DFT results

Formula	Space group	System	Method	Result	measured
AlScN₂	R3m	-	GGA-PBE	shear modulus (Hill average) 57.99 GPa; Young's modulus (Hill average) 154.9 GPa; elastic constant C11 266.8 GPa; elastic constant C12 101.2 GPa; elastic constant C13 90.67 GPa	-
Fe2PtNi2	Cm	-	GGA-PBE	net magnetic moment 1.41 μB/atom	-
MoTaN₂	P-6	-	MACE-MPA-0 (machine-learned potential)	formation energy -0.59 eV/atom	-
NbTaNa₂O₆	P4/mmm	-	GGA-PBEsol	theoretical band gap 1.68 eV	-
TiWCSi	R3m	-	r²SCAN	volume 13.1 Å³/atom	-
Mg5Al	P2/m	-	GGA-PBEsol	formation energy 0.02 eV/atom	-
In₂Co₃S₂	R-3m	-	GGA-PBEsol	density of states within about 0.2 eV of the Fermi level 0.718 states/eV per atom	-
sodalite-type magnesium oxide	-	-	RPBE	formation energy -2.54 eV/atom	MgO (fcc, Fm-3m): formation enthalpy -143.84 kcal/mol (298 K)
NiCoFe₂B₄	Pm	-	GGA-PBEsol	lattice constant a 3.940 Å; lattice constant b 2.986 Å; lattice constant c 5.207 Å; density 7.389 g/cm³; mean distance to the nearest neighbour 1.950 Å; β of the conventional cell 90.85 °	-
K₃As₅O₉	P31m	-	GGA-PBE	formation energy -1.43 eV/atom	-
lanthanum ferrite	R-3c	no spin	GGA-PBE	density of states within about 0.2 eV of the Fermi level 1.189 states/eV per atom	-
Sn₂GeSi₅	P-42m	-	GGA-PBEsol	elastic constant C44 56.25 GPa; Poisson's ratio (Hill average) 0.239; Vickers hardness (empirical estimate) 6.927 GPa; longitudinal speed of sound in a polycrystal 5.812 km/s; transverse speed of sound in a polycrystal 3.404 km/s; elastic Debye temperature 391.6 K	-